formula  system  method  remark  result
a-Ga-Zn-O (cation ratio Ga:Zn = 5:1)  O atom (neighbours Ga at 1.89 Å (which has 6 O), Ga at 1.89 Å (4 O), Ga at 1.94 Å (4 O)), defect-free quenched configuration #6, spectral broadening 1 eV, measured ZnO peak used as the energy calibration standard  LAK with a full core hole on r²SCAN geometries  such values missed their lab check; a learned potential made the glass  rising-edge energy at 0.25 Mb in the O K-edge absorption spectrum 532.34 eV; E_centroid (O K-edge XAS, 528–548 eV) 538.97 eV; O K-edge NEXAFS peak position (1st of 3) 535.4 eV; energy of the 2nd of 3 peaks in the O K-edge XANES 542.7 eV; O K-edge absorption peak energy (3rd of 3 peaks) 546.9 eV
amorphous In-Ga-Zn oxide (In:Ga:Zn = 2:1:1)  O atom (neighbours In at 2.03 Å (which has 5 O), In at 2.10 Å (6 O), In at 2.12 Å (6 O)), defect-free, quenched sample 6, 1 eV broadening, energy scale calibrated to ZnO's measured peak  r²SCAN with a full core hole  such values missed their lab check; a learned potential made the glass  rising-edge energy at 0.25 Mb in the O K-edge absorption spectrum 531.44 eV; E_centroid (O K-edge XAS, 528–548 eV) 538.45 eV; O K-edge NEXAFS peak position (1st of 3) 533.6 eV; energy of the 2nd of 3 peaks in the O K-edge XANES 538.6 eV; O K-edge absorption peak energy (3rd of 3 peaks) 545.2 eV
amorphous In-Ga-Zn oxide (In:Ga:Zn = 10:1:1)  O atom (neighbours Ga at 1.94 Å (which has 5 O), In at 2.06 Å (5 O), In at 2.11 Å (6 O)), defect-free, quenched sample 4, rearranged to a lower form, 1 eV broadening, energy scale calibrated to ZnO's measured peak  r²SCAN with a full core hole  such values missed their lab check; a learned potential made the glass  rising-edge energy at 0.25 Mb in the O K-edge absorption spectrum 531.21 eV; E_centroid (O K-edge XAS, 528–548 eV) 538.43 eV; O K-edge NEXAFS peak position (1st of 2) 534.3 eV; energy of the 2nd of 2 peaks in the O K-edge XANES 541.2 eV
amorphous phase of In-Ga-Zn-O with 3:1:2 cation stoichiometry  O atom (of a hydroxyl; neighbours In at 2.25 Å (which has 5 O), In at 2.27 Å (5 O), In at 2.51 Å (7 O); H at 0.979 Å; 0.98 Å from the defect) at interstitial H (charge +1; as a hydroxyl; nearest metals Zn at 2.5 Å, In at 2.5 Å, In at 2.8 Å, In at 2.9 Å and Ga at 2.9 Å), broadening of 1 eV, energy axis shifted so the ZnO peak matches experiment  LAK with a full core hole on r²SCAN geometries  such values missed their lab check; a learned potential made the glass  rising-edge energy at 0.25 Mb in the O K-edge absorption spectrum 532.79 eV; E_centroid (O K-edge XAS, 528–548 eV) 538.95 eV; O K-edge NEXAFS peak position (1st of 2) 535.3 eV; energy of the 2nd of 2 peaks in the O K-edge XANES 538.9 eV
a-Ga-Zn-O (cation ratio Ga:Zn = 1:5)  O atom (neighbours Zn at 1.93 Å (which has 4 O), Zn at 1.98 Å (4 O), Zn at 1.99 Å (3 O), Zn at 2.23 Å (4 O); 3.94 Å from the defect) at an O vacancy (charge +2; the missing O was bonded to 4 Zn; nearest metals Zn at 2.0 Å, Zn at 2.2 Å, Zn at 2.6 Å, Zn at 2.9 Å and Zn at 3.3 Å), broadening of 1 eV, energy axis shifted so the ZnO peak matches experiment  r²SCAN with half a core hole  such values missed their lab check; a learned potential made the glass  rising-edge energy at 0.25 Mb in the O K-edge absorption spectrum 531.57 eV; E_centroid (O K-edge XAS, 528–548 eV) 538.91 eV; O K-edge NEXAFS peak position (1st of 3) 533.8 eV; energy of the 2nd of 3 peaks in the O K-edge XANES 538.5 eV; O K-edge absorption peak energy (3rd of 3 peaks) 544.2 eV
amorphous In-Ga oxide (In:Ga = 1:2)  O atom (neighbours Ga at 1.84 Å (which has 4 O), Ga at 1.84 Å (4 O), Ga at 1.89 Å (5 O)), defect-free, quenched sample 3, 1 eV broadening, energy scale calibrated to ZnO's measured peak  r²SCAN with a full core hole  such values missed their lab check; a learned potential made the glass  rising-edge energy at 0.25 Mb in the O K-edge absorption spectrum 533.42 eV; E_centroid (O K-edge XAS, 528–548 eV) 538.89 eV; O K-edge NEXAFS peak position (1st of 2) 535.8 eV; energy of the 2nd of 2 peaks in the O K-edge XANES 546.0 eV
amorphous Ga-Zn oxide (Ga:Zn = 1:1)  O atom (of a hydroxyl; neighbours Zn at 2.05 Å (which has 4 O), Zn at 2.05 Å (4 O), Ga at 2.19 Å (5 O); H at 0.977 Å; 0.98 Å from the defect) at interstitial H (charge +1; as a hydroxyl; nearest metals Zn at 2.4 Å, Zn at 2.4 Å, Zn at 2.5 Å, Ga at 2.6 Å and Ga at 2.7 Å), 1 eV broadening, energy scale calibrated to ZnO's measured peak  LAK with a full core hole on r²SCAN geometries  such values missed their lab check; a learned potential made the glass; includes a lasting rearrangement of the glass  rising-edge energy at 0.25 Mb in the O K-edge absorption spectrum 534.03 eV; E_centroid (O K-edge XAS, 528–548 eV) 539.13 eV; energy position E_max of the only O K-edge XAS maximum 536.6 eV
a-In-Ga-O (cation ratio In:Ga = 1:5)  O atom (neighbours Ga at 1.82 Å (which has 4 O), Ga at 1.89 Å (5 O), In at 2.14 Å (6 O)), defect-free quenched configuration #6, spectral broadening 1 eV, measured ZnO peak used as the energy calibration standard  LAK with a full core hole on r²SCAN geometries  such values missed their lab check; a learned potential made the glass  rising-edge energy at 0.25 Mb in the O K-edge absorption spectrum 532.38 eV; E_centroid (O K-edge XAS, 528–548 eV) 538.81 eV; O K-edge NEXAFS peak position (1st of 3) 534.1 eV; energy of the 2nd of 3 peaks in the O K-edge XANES 536.3 eV; O K-edge absorption peak energy (3rd of 3 peaks) 538.7 eV
amorphous phase of In-Ga-Zn-O with 1:4:1 cation stoichiometry  O atom (neighbours Ga at 1.81 Å (which has 5 O), Ga at 1.91 Å (5 O), Zn at 1.94 Å (5 O)), defect-free quenched configuration #4, spectral broadening 1 eV, measured ZnO peak used as the energy calibration standard  r²SCAN with half a core hole  such values missed their lab check; a learned potential made the glass  rising-edge energy at 0.25 Mb in the O K-edge absorption spectrum 532.75 eV; E_centroid (O K-edge XAS, 528–548 eV) 539.12 eV; O K-edge NEXAFS peak position (1st of 3) 534.1 eV; energy of the 2nd of 3 peaks in the O K-edge XANES 538.0 eV; O K-edge absorption peak energy (3rd of 3 peaks) 541.2 eV
amorphous phase of In-Ga-Zn-O with 2:3:1 cation stoichiometry  O atom (neighbours Ga at 1.84 Å (which has 4 O), In at 2.10 Å (5 O), In at 2.18 Å (6 O)), defect-free quenched configuration #8, spectral broadening 1 eV, measured ZnO peak used as the energy calibration standard  r²SCAN with a full core hole  such values missed their lab check; a learned potential made the glass  rising-edge energy at 0.25 Mb in the O K-edge absorption spectrum 531.97 eV; E_centroid (O K-edge XAS, 528–548 eV) 538.66 eV; O K-edge NEXAFS peak position (1st of 4) 533.9 eV; energy of the 2nd of 4 peaks in the O K-edge XANES 537.9 eV; O K-edge absorption peak energy (3rd of 4 peaks) 540.2 eV; X-ray absorption peak energy Ep (O K edge, 4th of 4 peaks) 545.5 eV
amorphous Ga2O3 (a-Ga2O3)  O atom (neighbours Ga at 1.83 Å (which has 4 O), Ga at 1.93 Å (5 O), Ga at 1.97 Å (4 O); 3.03 Å from the defect) at an O vacancy (charge 0; the missing O was bonded to 3 Ga; nearest metals Ga at 1.4 Å, Ga at 1.7 Å, Ga at 2.3 Å, Ga at 3.3 Å and Ga at 3.4 Å), broadening of 1 eV, energy axis shifted so the ZnO peak matches experiment  r²SCAN with a full core hole  such values missed their lab check; a learned potential made the glass; includes a lasting rearrangement of the glass  rising-edge energy at 0.25 Mb in the O K-edge absorption spectrum 532.70 eV; E_centroid (O K-edge XAS, 528–548 eV) 538.78 eV; O K-edge NEXAFS peak position (1st of 2) 533.9 eV; energy of the 2nd of 2 peaks in the O K-edge XANES 538.0 eV
low-density amorphous InGaZnO4 (4.75 g/cm³)  O atom (neighbours Zn at 2.04 Å (which has 4 O), In at 2.11 Å (5 O), In at 2.15 Å (6 O), In at 2.20 Å (5 O)), defect-free quenched configuration #5, spectral broadening 1 eV, measured ZnO peak used as the energy calibration standard  r²SCAN with half a core hole  such values missed their lab check; a learned potential made the glass  rising-edge energy at 0.25 Mb in the O K-edge absorption spectrum 531.54 eV; E_centroid (O K-edge XAS, 528–548 eV) 538.69 eV; O K-edge NEXAFS peak position (1st of 3) 534.2 eV; energy of the 2nd of 3 peaks in the O K-edge XANES 536.6 eV; O K-edge absorption peak energy (3rd of 3 peaks) 539.7 eV